Calculated properties

formula, symmetry, system, theory, result
NaMgI3, R-3, -, "r2SCAN, harmonic", "lowest Γ-point optical phonon frequency (r2SCAN, negative if imaginary) 45 cm⁻¹; max. phonon frequency at q = 0 (r2SCAN, without NAC) 231 cm⁻¹; lowest phonon frequency at cell-doubling wave vectors from r2SCAN (negative values denote imaginary modes) 27 cm⁻¹; r2SCAN most negative phonon frequency (0 if no imaginary modes) 0 cm⁻¹; maximum phonon wavenumber at the r2SCAN level 254 cm⁻¹; avg. phonon freq. (DFT, r2SCAN) 102 cm⁻¹"
F12Li2Mn3, "Cmm2, no. 35", -, r2SCAN+U, formation energy per atom -2.8 eV per atom
YSb(BO3)2, P-1, no spin, DFT-PBE, calculated min. direct gap 4.01 eV
F6FeSn, "R-3, no. 148", -, DFT-PBE, magnetic moment 0.5 Bohr magnetons per atom
I2La3Te2, "R-3m, no. 166", -, PBEsol with the coupling to phonons, electronic specific heat coefficient γ 18.88 mJ/(mol K²)
CuF2O2Sr2, "I4/mmm, no. 139", -, hybrid DFT (HSE06), formation energy per atom -2.7 eV per atom
Co2Mn2PdSb, "P-3m1, no. 164", -, DFT (r2SCAN), magnetic moment 1.8 Bohr magnetons per atom
As4Cd3K2, "Ibam, no. 72", -, r2SCAN+rVV10, magnetic moment 0.0 Bohr magnetons per atom